r2SCAN on HSE06 geometries gives a Ga_As center in zinc-blende gallium arsenide (charge +1, spin 3/2, about Td symmetry, nucleus: As with 4 Ga at 2.44 to 2.47 Å, 4.03 Å from the atom with the most spin, mean of 12 alike) (remark: the ground state is unsure; the isotropic part lacks core polarization; in a test radical the isotropic part was over 25% off the all-electron value) an A_iso(⁷⁵As) of 12.9 MHz and a ⁷⁵As anisotropic HFCC (A∥ − A_iso)/2 of 7.01 MHz.